Calculated properties

[one-shot HSE06 on r2SCAN+rVV10 orbitals and geometries] substrate-free HfO2 film with a thickness of 2 cation layers, cut parallel to the (111) plane of the polar Pca21 crystal, polar axis c, with 1 × (OH⁻ added on the positive face and H⁺ added on the negative face) per 45 Å² cell (remark: not checked against measurements; sensitive to the arrangement of H): shift in bulk-based ionization potential from the bare-slab value (averaged over both surfaces) = -0.38 eV
[one-shot HSE06 on r2SCAN+rVV10 orbitals and geometries] slab model of the tetragonal ZrO2 (112) surface (P42/nmc, free-standing, 8 cation layers), indexed on a 3.6 × 3.6 × 5.2 Å cell, with 1 HCl taken up on each face per 37 Å² cell (remark: not checked against measurements; it may have no barrier to the lower form; sensitive to the arrangement of H; only metastable): shift in bulk-based ionization potential from the bare-slab value (averaged over both surfaces) = 2.48 eV
[one-shot HSE06 on r2SCAN+rVV10 orbitals and geometries] slab model of the tetragonal Hf0.5Zr0.5O2 (101) surface (P42/nmc, free-standing, 5 cation layers), indexed on a 3.6 × 3.6 × 5.2 Å cell, Hf and Zr in alternate planes, with 4 × (O replaced by NH) on each face per 45 Å² cell (remark: not checked against measurements; sensitive to the arrangement of H): shift in bulk-based ionization potential from the bare-slab value (averaged over both surfaces) = -1.65 eV